Computed values

crystal & symmetry & case & functional & remark & result \\
\hline
iron boride FeB4 & Pnnm & (001) surface plane, 6.0 Å film & PBEsol & - & work function 5.44 eV \\
Ni3In4 intermetallic & C2/m & (110) surface plane, 7.8 Å film & r²SCAN+rVV10 & - & work function 4.29 eV \\
potassium rubidium tin iodide KRbSnI6 & Pc & - & PBEsol+D3(BJ) & - & electron effective mass 0.61 electron masses \\
W3PN2 & R32 & - & r2SCAN & - & density of states within about 0.4 eV of the Fermi level 0.534 states/eV per atom; highest zone-centre vibration of the computed cell 508.6 cm⁻¹ \\
titanium vanadium carbide Ti2VC3 & I4/mmm & (100) surface plane, 9.0 Å film & r2SCAN & - & work function 4.00 eV \\
GaZnNO & Pca2_1 & Ti_Ga, 1 in 8 & PBEsol & doubtful & substitution energy -1.30 eV \\
In4Se3S & - & neutral In vacancy (site 8 of 8) in a sheet, 32-atom cell, from the pure elements & MACE-MPA-0 (machine-learned potential) & doubtful: the cells may differ in a second way, such as a distortion that only some of them made, so their differences needn't come from the stated change & formation energy 2.14 eV \\
Li2MgSiSe4 & I-42m & - & PBEsol & doubtful & electron effective mass 0.23 electron masses \\
scheelite VScO4 & - & Pd_V, 1 in 4 & r2SCAN & - & net spin moment of the cell 1 μB; largest spin moment on one atom 0.281 μB \\
CoPtCu4 & P-3m1 & (11-20) surface, 7.8 Å film & r2SCAN & - & surface energy 1.87 J/m² \\
TiMo2Al2 intermetallic & - & (100)-oriented slab, about 10 Å thick (on the ordered crystal's own axes) & r2SCAN & - & theoretical band gap 0.00 eV \\
Hg4S2SeTe & I-42m & I substituting for Te, 1 in 4 & HSE06 & doubtful: it includes the strain energy of another functional's geometry & substitution energy 0.16 eV \\